Calculated properties

r2SCAN predicts that a defect of charge +2 consisting of holes self-trapped as a peroxide in amorphous InGaZnO4 obtained by cooling at 270 kelvin per picosecond (on atoms within a few Å of an O site at the VBM, initial bond lengths O–Zn 1.94, 1.99, 2.00 Å and O–In 2.22 Å) (remark: a learned potential made the glass; not checked against measurements, and a related check on crystals missed; a single hole may be bound too weakly; one site in one model; includes a lasting rearrangement of the glass) has a trap depth E_c − E_t (2+/+) of 1.39 eV and a trap level E_t − E_v (2+/+) of 0.10 eV.
HISS predicts that interstitial O in amorphous In-Zn oxide (In:Zn = 5:1) (at a site where it rests at charge 0 as a peroxide ion, with O bonded to In at 2.11 Å, In at 2.17 Å, and O bonded to In at 2.12 Å, In at 2.16 Å) (remark: a learned potential made the glass; not checked against measurements, and a related check on crystals missed; a single hole may be bound too weakly; one site in one model; includes a lasting rearrangement of the glass; a lower form of another sort isn't counted) has a trap depth E_c − E_t (0/-) of 0.08 eV, a trap depth E_c − E_t (-/2-) of 1.81 eV, a trap level E_t − E_v (0/-) of 2.85 eV and a trap level E_t − E_v (-/2-) of 1.12 eV.
DD-PBE0 gives N_O in amorphous In-Ga-Zn-O (In:Ga:Zn = 10:1:1) (O site, original bond lengths 1.86 Å (Ga) and 2.18, 2.24, 2.28 Å (In)) (remark: a learned potential made the glass; not checked against measurements, and a related check on crystals missed; one site in one model) a trap depth E_c − E_t (+/-) of 1.18 eV and a trap level E_t − E_v (+/-) of 1.63 eV.
r2SCAN predicts that oxygen vacancy in amorphous In–Ga–O (In:Ga = 1:2) (180-atom cell, configuration 6) (remark: a learned potential made the glass; not checked against measurements; the RPA puts such levels lower in energy) has a CTL (+2/0) depth from the CBM, most stable site at each charge of -0.26 eV.